BNb$_{12}$Si$_{11}$(110) surface (space group Amm2) was studied in DFT-PBEsol, where its surface formation energy equals 1.93 J/m^2.
An isolated Cu solute atom in Hf$_{2}$N$_{4}$Zr$_{3}$ (space group P-3m1) was studied in DFT-r2SCAN, where its ΔH$_{sol}$(Cu) equals 1.87 eV, its Cu solution enthalpy at saturation equals 2.32 eV, its volume change per Cu solute atom equals 10.2 Å³ and its ΔH$_{sol}$(saturation) − ΔH$_{sol}$(elemental reference) equals 0.45 eV.
Within DFT-r2SCAN, Mn$_{2}$Si(110) surface (space group P4/nmm) (slab: large) is found to have a DFT-r2SCAN adsorption energy of atomic hydrogen of -0.66 eV, a DFT-r2SCAN adsorption energy of atomic chlorine of -1.76 eV and a r2SCAN adsorption energy of H relative to that of Cl of 1.10 eV.
Within DFT-r2SCAN, GeHfIr (space group Pnma) is found to have a bulk modulus of 211 GPa.